DFT results

* Sn3TiO8 in #148: MACE-MPA-0 (machine-learned potential) (remark: doubtful: the cell and its end members may not have kept one structure) ΔH_mix relative to SnO2 (Pa-3) and TiO2 (Pa-3) 1.429 meV/atom